Simulation summary

* aqueous cleavage of the Si-Si bond of SiH-Si at a corner of a ten-atom cage cut from silicon and capped with H, as on a (111) face (a cluster model of silicon) by F⁻, microsolvated by 3 extra waters, 1 mol/L etchant, associative route: PBE0-D3(BJ)/SMD//B3LYP-D4 (remark: this method missed its lab check) maximum Gibbs energy rise from the reactants or any minimum to a later transition state at 25 °C 116.5 kJ/mol, lg(k/s⁻¹) per bond from Eyring theory at 25 °C and c(etchant) = 1 mol/L -7.6
* aqueous cleavage of the Si-N bond of Si(OH)3-NH2 (a cluster model of silicon nitride) by NH2OH (by its O), 3 extra explicit H2O, [etchant] = 1 M, associative alternative to the lowest pathway found: LC-ωPBE-D3(BJ)/SMD//B3LYP-D4 (remark: this method missed its lab check; ωB97M-V's Si-N barriers are far below those from measured etch rates) maximum Gibbs energy rise from the reactants or any minimum to a later transition state at 25 °C 57.9 kJ/mol
* the aqueous cleavage of the Si-O bond of Si(OSiH3)(CH3)2-OSiH3 (a cluster model of a low-k organosilicate) by HF, 3 further explicit waters, etchant at 1 mol/L, associative path: LC-ωPBE-D3(BJ)/SMD//B3LYP-D4 (remark: this method missed its lab check) maximum Gibbs energy rise from the reactants or any minimum to a later transition state at 25 °C 90.5 kJ/mol, lg(k/s⁻¹) per bond from Eyring theory at 25 °C and c(etchant) = 1 mol/L -3.1
* Si-N bond breaking by acid hydrolysis (H3O⁺ in water, Si3N4 cluster model Si(NH2)2F-NH2), with 3 extra explicit solvent waters and 1 molar etchant, a second alternative (associative) to the lowest-lying pathway found: ωB97M-V/SMD//B3LYP-D4 (remark: this method missed its lab check; ωB97M-V's Si-N barriers are far below those from measured etch rates) maximum Gibbs energy rise from the reactants or any minimum to a later transition state at 25 °C 51.9 kJ/mol